DFT results

Task: estimate the rev-vdW-DF2 result for parallel bilayer InSe with AbbA BccB stacking (sites lettered from the bottom, anions in capitals, doped by two symmetric gates, carriers at 300 K, atoms held fixed) (remark: not checked against measurements).
Answer: fraction of carriers in layer 1 from the bottom at a hole density of 3×10¹³ cm⁻² 0.50, fraction of carriers in layer 2 from the bottom at a hole density of 3×10¹³ cm⁻² 0.50, fraction of carriers in layer 1 from the bottom at a hole density of 1×10¹³ cm⁻² 0.50, fraction of carriers in layer 2 from the bottom at a hole density of 1×10¹³ cm⁻² 0.50, fraction of carriers in layer 1 from the bottom at a hole density of 0.3×10¹³ cm⁻² 0.50 and fraction of carriers in layer 2 from the bottom at a hole density of 0.3×10¹³ cm⁻² 0.50

Q: What does a collision-limit estimate on PBE0-D3(BJ) give for the gas-phase reaction MoMe6 → MoMe5 + Me (remark: not checked against measurements)?
A: The log10 of an upper bound on the high-pressure rate constant in s⁻¹ at 200 °C is 10.0, the log10 of an upper bound on the high-pressure rate constant in s⁻¹ at 300 °C is 11.7 and the log10 of an upper bound on the high-pressure rate constant in s⁻¹ at 400 °C is 12.9.

Task: estimate the harmonic transition-state theory on r2SCAN+rVV10//rev-vdW-DF2 result for the reaction Co(CO)(NO)* → Co(CO)* + NO* on Co(0001) (remark: the same calculation in rev-vdW-DF2 missed its lab check on barriers).
Answer: base-10 logarithm of the per-site reverse rate constant in s⁻¹ at 300 °C and unit coverages 11.4

Task: estimate the rev-vdW-DF2 result for the (112) facet of tetragonal WSi2, Si-terminated, with adsorbed CHC (1.24 nm² cell) (remark: not checked against measurements; the surface itself rearranges).
Answer: average formation energy per adsorbate at a coverage of 0.8 nm⁻², relative to gas-phase CH4 and H2 2.38 eV, average formation energy per adsorbate at a coverage of 1.6 nm⁻², relative to gas-phase CH4 and H2 2.43 eV, average formation energy per adsorbate at a coverage of 4.8 nm⁻², relative to gas-phase CH4 and H2 2.92 eV, average formation energy per adsorbate at a coverage of 6.4 nm⁻², relative to gas-phase CH4 and H2 2.97 eV, average formation energy per adsorbate at a coverage of 8.0 nm⁻², relative to gas-phase CH4 and H2 3.11 eV and average formation energy per adsorbate at a coverage of 8.8 nm⁻², relative to gas-phase CH4 and H2 3.21 eV

Task: estimate the scalar-relativistic r2SCAN result for a pair of neutral Mo and Te atoms in vacuum (lowest electronic state found).
Answer: E(HOMO) at a distance of 2.4 Å -4.39 eV

Task: estimate the HSE06 (partly with r2SCAN force constants) + T-matrix and Boltzmann transport result for the F(P) defect in zinc-blende BP (F-43m, #216) (neutral, F relaxed off the site, 1e20 defects/cm³, 300 K, relaxation-time approximation) (remark: the same calculation in r2SCAN missed its lab check; from a small supercell, whose images affect the defect strongly).
Answer: phonon frequency at 50% cumulative lattice thermal conductivity 2.7 THz and phonon MFP at 50% thermal conductivity accumulation 780 nm

Task: estimate the transition-state theory on HSE06-D3(BJ)//r2SCAN+rVV10 result for the reaction O-H* + HfCp2Cl2 → O-Hf(C5H5)2Cl* + HCl (HfCp2Cl2 = dichlorobis(cyclopentadienyl)hafnium) on β-Si3N4(0001) with surface group densities of 6.0 nm⁻² (OH) and 6.0 nm⁻² (NH) (1.50 nm² cell, gas at 10 Pa) (remark: not checked against measurements; the slab has a lower form).
Answer: −kB d ln k_des/d(1/T) of the gaseous product at 250 °C 0.32 eV and lg(k_des/s⁻¹) for gaseous product desorption, T = 250 °C 12.0

Q: What does LC-ωPBE-D3(BJ)/SMD//B3LYP-D4 give for the aqueous oxidation of the Si-H bond of SiH-H on an edge of a ten-atom cage cut from silicon and capped with H, as on a (100) face (a cluster model of silicon) by H2O2 (3 further explicit waters, etchant at 1 mol/L, multistep oxidation) (remark: this method missed its lab check)?
A: The largest free energy barrier at 25 °C measured from the reactants or any preceding minimum is 158.4 kJ/mol and the common logarithm of the transition-state theory (TST) rate per bond per second in 1 molar etchant at 25 °C is -14.9.

Task: estimate the r2SCAN-D4//PBE0-D3(BJ) result for the gas-phase reaction MoCl2 → MoCl + Cl.
Answer: ΔH_diss(298 K) of the bond 386.4 kJ/mol

Task: estimate the PBE0-D3(BJ) result for gaseous IrI2 (remark: spin-orbit coupling is treated only roughly).
Answer: electric dipole moment 0.00 D, HOMO eigenvalue -7.50 eV, computed HOMO-LUMO energy gap 3.10 eV, ZPVE 3.0 kJ/mol, S°_298 325 J/(mol K) and harmonic IR peak position of the most intense band 250 cm^-1

Task: estimate the LAK on r2SCAN geometries result for an O atom (bonded to 2 In and 2 Zn; 3.53 Å from the defect) at an O vacancy (charge 0; the missing O was bonded to 1 In and 3 Zn; nearest metals Zn at 1.5 Å, Zn at 1.7 Å, Zn at 1.7 Å, Zn at 2.7 Å and In at 3.0 Å) in a-In-Zn-O (cation ratio In:Zn = 1:1) (remark: such values missed their lab check; a learned potential made the glass; it may ionize in a larger cell; includes a lasting rearrangement of the glass; the sign means little, as η is near 1).
Answer: ¹⁷O quadrupole coupling constant (C_Q) 0.98 MHz

Q: What does rev-vdW-DF2 give for an adlayer of RhCp on Si-terminated MnP-type RhSi(011) (axes b < a < c) (1.58 nm² cell) (remark: not checked against measurements)?
A: The average formation energy per adsorbate at a coverage of 0.6 nm⁻², relative to bulk Rh and gas-phase CH4 and H2 is 4.45 eV, the average formation energy per adsorbate at a coverage of 1.3 nm⁻², relative to bulk Rh and gas-phase CH4 and H2 is 4.44 eV, the average formation energy per adsorbate at a coverage of 1.9 nm⁻², relative to bulk Rh and gas-phase CH4 and H2 is 4.43 eV, the average formation energy per adsorbate at a coverage of 2.5 nm⁻², relative to bulk Rh and gas-phase CH4 and H2 is 4.40 eV, the average formation energy per adsorbate at a coverage of 3.2 nm⁻², relative to bulk Rh and gas-phase CH4 and H2 is 4.67 eV and the average formation energy per adsorbate at a coverage of 3.8 nm⁻², relative to bulk Rh and gas-phase CH4 and H2 is 4.96 eV.